## AlCl3 (space group R-3), at the lattice parameters of CoCl3
rev-vdW-DF2 results
elastic constant C33: 60.05 GPa
elastic constant C44: 10.52 GPa
Poisson's ratio (Hill average): 0.285

## NiRhTa4 (space group I422), at the lattice parameters of Ta4RhSn
r²SCAN results
elastic constant C33: 261.5 GPa
elastic constant C44: 60.10 GPa
Poisson's ratio (Hill average): 0.333
longitudinal speed of sound in a polycrystal: 3.960 km/s
transverse speed of sound in a polycrystal: 1.984 km/s
elastic Debye temperature: 251.9 K

## BeN2Pb (space group I-42d)
HSE06 results
elastic constant C33: 224.6 GPa
elastic constant C44: 118.2 GPa
Poisson's ratio (Hill average): 0.256
longitudinal speed of sound in a polycrystal: 5.592 km/s
transverse speed of sound in a polycrystal: 3.203 km/s
elastic Debye temperature: 466.7 K

## Cl6CsHgSc (space group P312)
GGA-PBEsol results
elastic constant C33: 15.23 GPa
elastic constant C44: 5.65 GPa
Poisson's ratio (Hill average): 0.369
longitudinal speed of sound in a polycrystal: 2.562 km/s
transverse speed of sound in a polycrystal: 1.166 km/s
elastic Debye temperature: 121.9 K

## Ba6Bi3O2 (space group I4/mmm)
r²SCAN results
elastic constant C33: 56.39 GPa
elastic constant C44: 12.44 GPa
Poisson's ratio (Hill average): 0.310
longitudinal speed of sound in a polycrystal: 2.907 km/s
transverse speed of sound in a polycrystal: 1.525 km/s
elastic Debye temperature: 152.3 K

## VIr7 (space group P-6m2)
r²SCAN results
elastic constant C33: 685.8 GPa
elastic constant C44: 117.7 GPa
Poisson's ratio (Hill average): 0.297
longitudinal speed of sound in a polycrystal: 5.335 km/s
transverse speed of sound in a polycrystal: 2.866 km/s
elastic Debye temperature: 395.1 K

## ordered Mg0.4Hg0.6Se (space group I-4m2)
GGA-PBEsol results
elastic constant C33: 56.32 GPa
elastic constant C44: 20.93 GPa
median energy of the optical transitions: 3.459 eV
Poisson's ratio (Hill average): 0.367
longitudinal speed of sound in a polycrystal: 3.315 km/s
transverse speed of sound in a polycrystal: 1.518 km/s

## Nb3CrAl2B2 (space group P3m1)
r²SCAN results
elastic constant C33: 250.4 GPa
elastic constant C44: 139.7 GPa
Poisson's ratio (Hill average): 0.232
longitudinal speed of sound in a polycrystal: 7.220 km/s
transverse speed of sound in a polycrystal: 4.266 km/s
elastic Debye temperature: 579.2 K